Calculated properties

| Crystal | Space group | Method | Result |
|---|---|---|---|
| W4Mo3Cr | P4/mmm | r²SCAN | formation energy 0.06 eV per atom |
| YAu2Zn3 | P6/mmm | r²SCAN | volume 17.9 Å³ per atom |
| C17H17BrClNO3 | P-1 | r²SCAN+rVV10 | formation energy -0.19 eV per atom |
| jokokuite (MnSO4·5H2O) | - | r²SCAN+U+rVV10 | elastic constant (C45) -2.4 GPa; elastic constant (C46) -2.2 GPa; elastic constant (C56) -0.9 GPa |